Computed values

## Mg3CdTe4 (P-43m), Ag on Mg's site, an ordered alloy
r2SCAN+rVV10 results
remark: this charge state isn't settled
nearest-neighbour Ag–Te distance, charge state +1: 2.74 Å
off-center displacement of Ag (charge state +1): 0.09 Å